DFT results

zinc-blende ZnTe (+3% uniaxial strain along [110]) was studied in PBE (remark: doubtful), where its relative permittivity ε$_{r}$ (electronic contribution, averaged over directions) equals 9.252. Experimentally, unstrained ZnTe (sphalerite, F-43m) has an electronic permittivity of 7.28.